Calculated properties

- clean Si0.5Ge0.5(001)-2×1, strained to the lattice of Si (−2.0%), reaction Si2H6(g) → Si2H5* + H* (dissociative adsorption) at the two atoms of one dimer (bare Si and bare Si), 2.36 nm² cell: r2SCAN+rVV10 (remark: one random arrangement of the alloy) formed Si-Si bond length in the final state (FS) 2.34 Å, formed H-Si bond length in the final state (FS) 1.49 Å
- the reaction RhCl* → Rh* + Cl* on Rh(211) precovered with 23.4 Si per nm², 1.07 nm² cell: r2SCAN+rVV10//rev-vdW-DF2 (remark: the same calculation in rev-vdW-DF2 missed its lab check on clean surfaces' barriers; the surface itself rearranges; the layer rearranges into a lower form than its reference; an adsorbed state may be short-lived; the layer has a lower arrangement that the search missed; only an estimate, as no saddle converged; the slab's lower magnetic state isn't used; a reactant or product has no intact minimum; the top lies below the separated reactants or products) Ea of the reverse step, with the products adsorbed apart as the reference -0.51 eV
- amorphous In-Ga-Zn oxide (In:Ga:Zn = 2:1:1), O atom (bonded to 2 In, 1 Ga and 1 Zn; 3.43 Å from the defect) at an O vacancy holding one H (charge +1; as H on metal; the missing O was bonded to 1 In, 1 Ga and 1 Zn; nearest metals Ga at 1.7 Å, Zn at 2.1 Å, In at 2.1 Å, In at 3.6 Å and In at 3.8 Å): LAK on r2SCAN geometries (remark: such values missed their lab check; a learned potential made the glass) C_Q (e²qQ/h) of ¹⁷O 1.29 MHz
- a-InGaO (In:Ga = 1:1), O atom (neighbours In at 2.05 Å (which has 5 O), In at 2.09 Å (6 O), In at 2.09 Å (6 O)), defect-free quenched model 2 in its rearranged, lower-energy state, convolved with a 1 eV broadening function, energy axis calibrated on the observed ZnO peak: r2SCAN with half a core hole (remark: such values missed their lab check; a learned potential made the glass) O K-edge absorption onset at a cross section of 0.25 Mb 531.07 eV, center of mass of the O K-edge XAS spectrum between 528 and 548 eV 538.42 eV, energy position of peak 1 of 3 in the O K-edge X-ray absorption near-edge structure 533.4 eV, O K-edge NEXAFS peak energy (2nd peak out of 3) 537.5 eV, O K-edge XAS peak energy E_peak (3rd of 3) 540.0 eV
- gas-phase ion-pair formation e⁻ + ReO3Me → ReO3⁻ + CH3⁺ + e⁻: PBE0-D3(BJ)//ωB97X-D3(BJ) (remark: not checked against measurements) thermochemical threshold Eth(0 K) 10.08 eV
- the gas-phase dissociation CuCl(NMe3) → Cu(NMe3) + Cl: PBE0-D3(BJ)//ωB97X-D3(BJ) (remark: not checked against measurements) BDE at 0 K 4.91 eV
- a-InGaO (In:Ga = 2:1), In atom (bonded to 6 O; 3.64 Å from the defect) at an O vacancy holding one H (charge -1; as H on metal; the missing O was bonded to 3 In and 1 Ga; nearest metals In at 1.7 Å, Ga at 2.2 Å, In at 2.2 Å, Ga at 2.5 Å and Ga at 3.5 Å): HSE06 on r2SCAN geometries (remark: such values missed their lab check, which had only other elements; a learned potential made the glass; metals trap two of the electrons, and in HSE06 such forms are almost never as stable as charge +1) C_Q(¹¹⁵In) -85 MHz
- an O vacancy near the interface of amorphous HfO2 on amorphous In3GaZn2O8, 2.8 Å into the amorphous In3GaZn2O8 from interface 2, total charge 0, reaction: the O vacancy + H2 → 2 H on its cations: HISS (remark: one path at one site in one model; not checked against measurements) Ea,fwd 0.70 eV, barrier height for the reverse reaction 1.20 eV, total-energy change from initial to final state -0.50 eV
- rutile SnO2 (112)[1-10] symmetric tilt grain boundary: HSE06 (remark: from thin grains and few k-points, so it can be tenths of an eV off) calculated Eg 2.44 eV, highest occupied level relative to the bulk VBM 0.25 eV, E_LUL − E_CBM,bulk -0.21 eV
- InMo6S8 (R-3), r2SCAN structure: PBEsol + Boltzmann transport with a constant relaxation time (remark: the same calculation in r2SCAN missed its lab check on Hall coefficients for a constant mean free path; the mean Hall coefficient's sign depends on the scattering that is assumed) ordinary Hall coefficient R0 at 295 K in a weak field parallel to a (negative for electron-like carriers) -5.28 ×10⁻¹⁰ m³/C, ordinary Hall coefficient R0 in the low-field limit (T = 295 K, H ∥ c, negative for electrons) -5.96 ×10⁻¹⁰ m³/C, directionally averaged low-field Hall coefficient R0 at T = 295 K -5.50 ×10⁻¹⁰ m³/C
- polar orthorhombic (Pca21) HfO2 with Y on 6.25% of the cation sites and compensating vacancies on 1.56% of the O sites, (001) film at +1% biaxial strain, one quasi-random Hf30Y2O63 cell: r2SCAN+rVV10 (remark: not checked against measurements) mean static dielectric constant at fixed strain 22.0, static dielectric constant normal to the film at fixed strain 22.8, mean optical dielectric constant 4.66, εaa(0) at fixed strain, a being the long axis 19.4, εb at fixed strain (static) 23.8, εcc(0) at fixed strain, c being the polar axis 22.8
- WSi2 (I4/mmm), Sn migration by the vacancy mechanism, on Si's site, paired with a vacancy of Si, rich limits set by the pure elements or spontaneous vacancies, ignoring other compounds: optB86b-vdW on r2SCAN geometries (remark: the same calculation in r2SCAN missed its lab check; may not be converged with the cell's size; diffusion in real samples may be far faster) activation energy of diffusion with equilibrium vacancies, W-rich 1.81 eV, activation energy of diffusion with equilibrium vacancies, Si-rich 2.27 eV
- Mo (110), bare, full inhibitor layer of (dimethylamino)dimethyl(octyl)silane (bound by SiMe2(nOct)(NMe2) → SiC12H28N* + ½ H2), 2.6 molecules per nm² in a 1.54 nm² surface cell: RPBE//r2SCAN+rVV10 (remark: r2SCAN+rVV10 missed its lab check on layers' densities and losses) mean reaction energy, ΔE_rxn, per molecule 1.72 eV, energy change on re-adsorption of the most loosely bound inhibitor molecule 2.90 eV
- polar o-Hf0.5Zr0.5O2 with 12.5% of the cations replaced by B and 3.12% of the O sites left vacant as compensation, zero pressure, one Hf14Zr14B4O62 SQS: PBEsol (remark: not checked against measurements) cell length a 5.223 Å, unit-cell dimension along the b axis 5.098 Å, lattice parameter c 5.007 Å
- TMS-functionalized α-cristobalite SiO2(101) with 2.4 O-TMS and 2.4 OH per nm², surface Si atom (bonded to O and 2 C, and to O of the adsorbate; 1.2 Å below the adsorbate-free surface's top heavy atom) beside reacted O3 (turned into CH3O3 (with CH3 from the slab, on Si)), surface concentration Γ = 0.61 nm⁻²: r2SCAN ΔSCF on r2SCAN+rVV10 geometries (remark: its lab check passed, but had no case like this; one of several forms of this termination; other products may be lower) Si 2p3/2 binding energy (referenced to the vacuum level of the adsorbate-free surface, calibrated to one measured line) 106.51 eV, Si 2p3/2 CLS relative to the substrate component -1.34 eV, Si 2p3/2 XPS shift due to initial-state effects, measured from the substrate's own peak -1.14 eV, Si 2p3/2 final-state shift vs. the substrate line -0.20 eV
- Cu (111), bare, reaction Ru(tmm)(CO)3 → Ru(tmm)(CO)2* + CO* (Ru(tmm)(CO)3 = tricarbonyl(trimethylenemethane)ruthenium) at a full inhibitor layer of ethanol (bound by EtOH → C2H5O* + ½ H2; 4.7 per nm²), less one molecule per cell,, 1.48 nm² surface unit cell: r2SCAN+rVV10 (remark: not checked against measurements; the inhibitors move aside, over an unknown barrier; the top may be a constrained point on the way into the layer) energy of the transition state with respect to the separated reactants 0.31 eV, ΔETS = ETS(with inhibitor) − ETS(without inhibitor), best site on each surface 1.07 eV